{"formula": "tetragonal ZrTi₃O₈", "sg": "P4̄m2", "case": "same cell size and shape as Hf₃ZrO₈", "xc": "PBEsol", "mean nearest-neighbour distance [Å]": 1.973, "mean bond length between the Ti site and its 4 nearest neighbours [Å]": 1.958}
{"formula": "orthorhombic Ga₃AsSb₂", "sg": "Imm2", "case": "strained +3.6% in shear between [010] and [001]", "xc": "r2SCAN", "mean nearest-neighbour distance [Å]": 2.524, "minimum first-shell distance around Ga [Å]": 2.445, "maximum first-shell Ga–neighbour separation r_max [Å]": 2.675}